Simulation summary

crystal, symmetry, method, remark, result
tetragonal MnPd4CuGa2, P4/mmm, r²SCAN, doubtful: it includes the strain energy of another functional's geometry, energy of formation -0.5 eV/atom
tetragonal PbVNO2, P4/mmm, CHGNet 0.3.0 (machine-learned potential), -, volume 12 Å³/atom
monoclinic CaC2N2S2, C2/c, GGA-PBEsol, doubtful, hole mass (harmonic mean over directions) 1.166 m_e
IrCu4Ag4, I4/mmm, GGA-PBEsol, -, density of states within about 0.2 eV of the Fermi level 0.414 states/eV per atom; shear modulus (Hill average) 46.47 GPa; Young's modulus (Hill average) 127.0 GPa; elastic constant C11 260.5 GPa; elastic constant C12 84.41 GPa; elastic constant C13 133.6 GPa